Calculated properties

[HSE06 hybrid DFT] AlInP2 (P-4m2, No. 115), Be_Al center: nearest-neighbour distance dNN of Be (neighbour: P), charge 0 = 2.23 angstrom, distance of the Be atom from the lattice site, charge 0 = 0.01 angstrom, nearest-neighbour distance dNN of Be (neighbour: P), charge -1 = 2.24 angstrom, distance of the Be atom from the lattice site, charge -1 = 0.01 angstrom